Calculated properties

Task: estimate the MACE-MPA-0 (machine-learned potential) result for rhombohedral Sn<sub>8</sub>Sb<sub>4</sub>Br<sub>3</sub>Cl (space group R-3m, No. 166).
Answer: formation energy -0.29 eV/atom

Task: estimate the PBE result for tetragonal HfZrGeSiO<sub>8</sub> (space group I-4, No. 82) (remark: doubtful: it includes the strain energy of another functional's geometry).
Answer: formation energy -2.77 eV/atom

Task: estimate the PBEsol result for trigonal Co<sub>3</sub>V<sub>2</sub>Si<sub>4</sub> (space group P-3m1, No. 164).
Answer: formation energy -0.39 eV/atom

Task: estimate the LDA result for monoclinic Mg<sub>3</sub>Zn<sub>2</sub>O<sub>5</sub> (space group C2/m, No. 12).
Answer: formation energy -2.53 eV/atom

Q: What does PBEsol give for monoclinic InGa<sub>5</sub>P<sub>3</sub>Sb<sub>2</sub>As (space group Pm, No. 6)?
A: The formation energy is -0.23 eV/atom.

Task: estimate the r2SCAN result for orthorhombic Hf<sub>2</sub>CSi (space group Imm2, No. 44).
Answer: formation energy -0.34 eV/atom

Task: estimate the PET-MAD-S 1.6 (machine-learned potential) result for La4N3H3 (space group P2/m).
Answer: formation energy -1.22 eV/atom

Q: What does r2SCAN give for tetragonal NaAg<sub>2</sub>CuI<sub>4</sub> (space group P-42m, No. 111)?
A: The formation energy is -0.65 eV/atom.

Q: What does PET-OMat-S (machine-learned potential) give for monoclinic Y<sub>3</sub>Sc<sub>3</sub>FeSbP (space group Pm, No. 6)?
A: The formation energy is -0.64 eV/atom.

Task: estimate the r2SCAN result for hexagonal K<sub>3</sub>B<sub>2</sub>Ta<sub>3</sub>O<sub>12</sub> (space group P-62m, No. 189).
Answer: formation energy -2.89 eV/atom

Task: estimate the PBE result for tetragonal PtSi<sub>4</sub> (space group P4/nbm, No. 125).
Answer: formation energy -0.11 eV/atom

Q: What does PBEsol give for monoclinic W<sub>2</sub>SeTe<sub>3</sub> (space group C2/m, No. 12) (remark: doubtful: it includes the strain energy of another functional's geometry)?
A: The formation energy is -0.10 eV/atom.

Task: estimate the PBE+D3(BJ) result for rhombohedral NiTiCl<sub>6</sub> (space group R3, No. 146).
Answer: formation energy -1.29 eV/atom

Task: estimate the SevenNet-l3i5 (machine-learned potential) result for cubic K<sub>2</sub>MgZnF<sub>6</sub> (space group Fm-3m, No. 225).
Answer: formation energy -2.97 eV/atom

Task: estimate the AM05 result for orthorhombic AgAuPdSn (space group Pmn2<sub>1</sub>, No. 31) (remark: doubtful: it includes the strain energy of another functional's geometry).
Answer: formation energy -0.22 eV/atom

Task: estimate the MACE-MPA-0 (machine-learned potential) result for Li2AuAlAs2 (space group R3m).
Answer: formation energy -0.44 eV/atom

Q: What does PBE give for monoclinic HfTa<sub>2</sub>Mo<sub>2</sub>C<sub>5</sub> (space group C2/m, No. 12)?
A: The formation energy is -0.45 eV/atom.

Task: estimate the PBE+D3(BJ) result for tetragonal Ga<sub>3</sub>As<sub>2</sub>Sb (space group I-4m2, No. 119) (remark: doubtful: it includes the strain energy of another functional's geometry).
Answer: formation energy -0.21 eV/atom

Task: estimate the PBEsol result for hexagonal YNiAl (space group P-62m, No. 189).
Answer: formation energy -0.61 eV/atom

Task: estimate the PBE result for orthorhombic Ti<sub>2</sub>CSi (space group Pmn2<sub>1</sub>, No. 31).
Answer: formation energy -0.53 eV/atom

Q: What does TPSS give for monoclinic TiSn<sub>3</sub>S<sub>4</sub>Te<sub>4</sub> (space group C2/m, No. 12) (remark: doubtful: it includes the strain energy of another functional's geometry)?
A: The formation energy is -0.44 eV/atom.

Task: estimate the PBE result for a sheet of ScBi3Sb4Se4Te8.
Answer: formation energy -0.38 eV/atom

Task: estimate the PBEsol result for orthorhombic W<sub>3</sub>Mo<sub>2</sub> (space group Fmmm, No. 69).
Answer: formation energy 0.00 eV/atom

Q: What does LDA give for trigonal PdNiAl<sub>3</sub> (space group P3m1, No. 156)?
A: The formation energy is -0.72 eV/atom.